Calculated properties

adsorbed PH2 on Rh(100) by r2SCAN+rVV10//rev-vdW-DF2 (remark: the same calculation in rev-vdW-DF2 missed its lab check) => formation energy referenced to gas-phase PH3 and H2 -2.43 eV
the Ir adatom on fcc Ir(210), in a larger cell of 180 sites, ideal cut by RPBE (remark: not checked against measurements; this ideal face wouldn't be stable in equilibrium) => energy of formation, E_f, measured from the bulk -0.23 eV
interstitial C near the interface of HfO2/SiO2 on Si(001) (model 2), 0.1 Å into the amorphous SiO2 from interface 3, the second interface of SiO2 with HfO2, bonded to 2 O + 1 Si at charge +2, bonded to 1 Hf + 1 O + 1 Si at charge -1, Fermi level at the VBM of Si, against graphite by HISS (remark: one site in one model; includes a wider rearrangement of the stack; not converged with the cell's size; not checked against measurements) => formation energy of the +2 charge state 2.59 eV, formation energy of the +1 charge state 3.32 eV